Computed values

## Ti4InAlN2 (P-6m2)
PET-OMAD-S (machine-learned potential) results
remark: without LO-TO splitting
maximum zone-center phonon frequency (no LO-TO splitting): 605 cm-1

## CrF2 (P21/c), +2.4% biaxial strain in the (100) plane, other dimensions held
CHGNet 0.3.0+D3(BJ) (machine-learned potential) results
remark: without LO-TO splitting
maximum zone-center phonon frequency (no LO-TO splitting): 386 cm-1

## B2 VRu (Pm-3m)
LDA results
remark: doubtful; without LO-TO splitting
maximum zone-center phonon frequency (no LO-TO splitting): 89 cm-1

## MoSeTe (R3m, #160), +6.75% shear strain between [1-100] and [11-20]
vdW-DF2 results
remark: without LO-TO splitting
maximum zone-center phonon frequency (no LO-TO splitting): 279 cm-1

## ordered SrZr₀.₅Ti₀.₅O₃ (Fm3̄m, #225), on the lattice of Ba2ZrTiO6
MACE-MPA-0 (machine-learned potential) results
remark: without LO-TO splitting
maximum zone-center phonon frequency (no LO-TO splitting): 745 cm-1

## CaFeH₆Mg (F4̄3m, #216), +0.75% biaxial strain in the (110) plane
PBEsol results
remark: without LO-TO splitting
maximum zone-center phonon frequency (no LO-TO splitting): 1806 cm-1

## alpha-OSn (P4/nmm, #129), +1.5% biaxial strain in the (001) plane
PBE+D3(BJ) results
remark: without LO-TO splitting
maximum zone-center phonon frequency (no LO-TO splitting): 424 cm-1

## InO₃Sc (P6₃/mmc, #194)
LDA results
remark: without LO-TO splitting
maximum zone-center phonon frequency (no LO-TO splitting): 661 cm-1

## Re₃S₄Te₄W (R3m, #160)
PET-MAD-S 1.6 (machine-learned potential) results
remark: without LO-TO splitting
maximum zone-center phonon frequency (no LO-TO splitting): 398 cm-1

## CdSeSnTe (R3m, #160)
LDA results
remark: without LO-TO splitting
maximum zone-center phonon frequency (no LO-TO splitting): 134 cm-1

## AgCuCl2 (R3m)
PET-OMAD-S (machine-learned potential) results
remark: without LO-TO splitting
maximum zone-center phonon frequency (no LO-TO splitting): 270 cm-1

## C₂HfSi (R3m, #160), at 6 GPa
PBE results
remark: without LO-TO splitting
maximum zone-center phonon frequency (no LO-TO splitting): 800 cm-1

## AgO₂Sc (R3̄m, #166), on the lattice of AgInO2
SevenNet-0 (machine-learned potential) results
remark: without LO-TO splitting
maximum zone-center phonon frequency (no LO-TO splitting): 575 cm-1

## beta-SeSn, -2% biaxial strain in the (010) plane
LDA results
remark: without LO-TO splitting
maximum zone-center phonon frequency (no LO-TO splitting): 158 cm-1

## Ge₄PbSi₃ (Cm, #8)
PET-MAD-S 1.6 (machine-learned potential) results
remark: without LO-TO splitting
maximum zone-center phonon frequency (no LO-TO splitting): 393 cm-1

## ordered CoGe₀.₂₅Si₀.₇₅ (P2₁, #4)
PET-OMat-S (machine-learned potential) results
remark: without LO-TO splitting
maximum zone-center phonon frequency (no LO-TO splitting): 419 cm-1

## C₅HfSi₅Sn (P3m1, #156)
PET-OMat-S (machine-learned potential) results
remark: without LO-TO splitting
maximum zone-center phonon frequency (no LO-TO splitting): 957 cm-1

## C₈HfSi₇ (Pm, #6)
PET-OMAD-S+D3(BJ) (machine-learned potential) results
remark: without LO-TO splitting
maximum zone-center phonon frequency (no LO-TO splitting): 900 cm-1

## Br₂PPb₂Rb (P6̄m2, #187), +1% biaxial strain in the (0001) plane
RPBE results
remark: without LO-TO splitting
maximum zone-center phonon frequency (no LO-TO splitting): 188 cm-1

## Pb6SeS2Te3 (P31m)
PET-OMat-S (machine-learned potential) results
remark: without LO-TO splitting
maximum zone-center phonon frequency (no LO-TO splitting): 178 cm-1

## PbSe₆SnTi₂ (P4/mmm, #123)
MACE-MPA-0 (machine-learned potential) results
remark: without LO-TO splitting
maximum zone-center phonon frequency (no LO-TO splitting): 221 cm-1

## ordered In₀.₅Ga₀.₅P₀.₅Sb₀.₅ (P3m1, #156), on the lattice of InGaAsSb
PBEsol results
remark: without LO-TO splitting
maximum zone-center phonon frequency (no LO-TO splitting): 286 cm-1

## Ir₃Ta (Pm3̄m, #221), on the lattice of CrIr3
MACE-MPA-0 (machine-learned potential) results
remark: without LO-TO splitting
maximum zone-center phonon frequency (no LO-TO splitting): 218 cm-1

## ordered Mg₀.₅Zn₀.₅O (P4̄m2, #115), +3% shear strain between [100] and [001]
PBE results
remark: without LO-TO splitting
maximum zone-center phonon frequency (no LO-TO splitting): 520 cm-1